Simulation summary

With r2SCAN, we obtain for an O atom (bonded to 1 In, 1 Ga and 1 Zn at 1.80 to 2.06 Å) in underdense amorphous InGaZnO$_{4}$ of density 5.24 g/cm³ (quenched structure 4, no defects) (remark: such values missed their lab check; a learned potential made the glass) an electric quadrupole coupling constant C_Q of the O-17 nucleus of 5.04 MHz and an electric field gradient asymmetry parameter of 0.31.